Compound, Space group, Functional, Result
C6H6CdN10O2S, P-1, r2SCAN+rVV10, energy above hull 405 meV/atom; cohesive energy 4.53 eV/atom; density 2.12 g/cm³
Ga2GeO5, Cmcm, r2SCAN shifted to the HSE06 gap, refractive index at 589 nm (along a) 1.86; refractive index at 589 nm (along b) 1.87; refractive index at 589 nm (along c) 1.88
Pb4SSeTe2, P2/m, HSE, computed least direct gap 0.91 eV; computed band gap with spin-orbit coupling 0.19 eV; computed least direct gap with spin-orbit coupling 0.19 eV
AlCrF6Rb, Imma, r2SCAN+U, mean spins with what they induce (Cr) 4 μB